DFT results

compound & system & method & remark & desorption energy of the volatile etch product [eV] \\
\hline
beta-ZrF4 (-111) & reaction ZrBr4* → Zr vacancy + ZrBr4(g) at a top Zr atom (originally bonded to 6 F), 1.80 nm² surface cell & ωB97M-V//r²SCAN+rVV10 & not checked against measurements; a state may be metastable & 1.37 \\